Computed values

- Al4SnSiTe2 in I-4: MS2 (remark: doubtful: it includes the strain energy of another functional's geometry) energy of mixing from Al2SiTe and Al2SnTe in the I-42d structure 8.714 meV/atom